{"formula": "α-InI₃O₉", "xc": "r²SCAN", "wavenumber of the lowest-lying optical phonon at the Brillouin zone centre (negative if imaginary) [cm-1]": 45.38, "ε_∞ (isotropic average)": 3.552, "directionally averaged long-wavelength refractive index": 1.885, "optical anisotropy Δn (n_e − n_o)": -0.124}
{"formula": "hexagonal mercuric oxide", "case": "[11̄00] axis strained uniaxially by +1.5%", "xc": "PBE+D3(BJ)", "wavenumber of the lowest-lying optical phonon at the Brillouin zone centre (negative if imaginary) [cm-1]": 36.33, "ε_∞ (isotropic average)": 6.104, "directionally averaged long-wavelength refractive index": 2.471, "measured": "unstrained HgO (phase not stated): refractive index 2.37 (at 589 nm, lower of two listed values)"}
{"formula": "TiVNbN₃", "sg": "P3m1, trigonal", "xc": "PET-OMat-S (machine-learned potential)", "wavenumber of the lowest-lying optical phonon at the Brillouin zone centre (negative if imaginary) [cm-1]": 120.2}
{"formula": "YCoGa₅", "sg": "P4/mmm, tetragonal", "case": "3 GPa", "xc": "PET-MAD-S 1.6 (machine-learned potential)", "wavenumber of the lowest-lying optical phonon at the Brillouin zone centre (negative if imaginary) [cm-1]": 86.86}
{"formula": "Sn₆O", "sg": "P3̄1m, trigonal", "xc": "GFN1-xTB (tight binding)", "wavenumber of the lowest-lying optical phonon at the Brillouin zone centre (negative if imaginary) [cm-1]": -79.46}
{"formula": "SnBi", "sg": "I4̄m2, tetragonal", "case": "(100) plane strained biaxially by +1.2%", "xc": "PET-OMat-S (machine-learned potential)", "wavenumber of the lowest-lying optical phonon at the Brillouin zone centre (negative if imaginary) [cm-1]": 40.58}
{"formula": "KAlNb2O6", "sg": "P4/mmm", "xc": "MACE-MPA-0 (machine-learned potential)", "wavenumber of the lowest-lying optical phonon at the Brillouin zone centre (negative if imaginary) [cm-1]": -179.9}
{"formula": "ScCuOS", "sg": "Pmm2, orthorhombic", "xc": "r²SCAN", "wavenumber of the lowest-lying optical phonon at the Brillouin zone centre (negative if imaginary) [cm-1]": 112.0}
{"formula": "Ga4P3As", "sg": "Amm2", "xc": "MACE-MPA-0 (machine-learned potential)", "wavenumber of the lowest-lying optical phonon at the Brillouin zone centre (negative if imaginary) [cm-1]": 74.42}
{"formula": "ordered Hg₀.₅Zn₀.₅Te", "sg": "R3m, rhombohedral", "case": "(0001) plane strained biaxially by +2.4%", "xc": "PBE", "wavenumber of the lowest-lying optical phonon at the Brillouin zone centre (negative if imaginary) [cm-1]": 44.27}
{"formula": "ordered AlAs₀.₅Sb₀.₅", "sg": "R3m, rhombohedral", "case": "(0001) plane strained biaxially by +0.75%", "xc": "MACE-MPA-0 (machine-learned potential)", "wavenumber of the lowest-lying optical phonon at the Brillouin zone centre (negative if imaginary) [cm-1]": 60.10}
{"formula": "ordered In₀.₅Ga₀.₅P", "sg": "P4̄m2, tetragonal", "case": "at the lattice parameters of InGaAs₂", "xc": "PBEsol", "wavenumber of the lowest-lying optical phonon at the Brillouin zone centre (negative if imaginary) [cm-1]": 84.26}
{"formula": "zinc-blende indium nitride", "case": "[111] axis strained uniaxially by -1%", "xc": "PBE", "wavenumber of the lowest-lying optical phonon at the Brillouin zone centre (negative if imaginary) [cm-1]": 439.4}
{"formula": "CuZnH2", "sg": "P4/mmm", "xc": "PET-OMAD-S (machine-learned potential)", "wavenumber of the lowest-lying optical phonon at the Brillouin zone centre (negative if imaginary) [cm-1]": -695.9}
{"formula": "TaWC", "sg": "P3m1, trigonal", "xc": "PET-OMat-S (machine-learned potential)", "wavenumber of the lowest-lying optical phonon at the Brillouin zone centre (negative if imaginary) [cm-1]": 117.6}
{"formula": "L12 titanium trialuminide", "xc": "MACE-MPA-0 (machine-learned potential)", "wavenumber of the lowest-lying optical phonon at the Brillouin zone centre (negative if imaginary) [cm-1]": 230.3}